Formula	Symmetry	Theory	Result
C$_2$WY$_2$	No. 136	r2SCAN	shortest W–C distance 2.09 Å; shortest Y–C distance 2.43 Å
CoSrZn$_{11}$	No. 12	r2SCAN	worst-axis resistivity scaling figure of merit ρ$_0$ × λ 38.3 ×10⁻¹⁶ Ω m²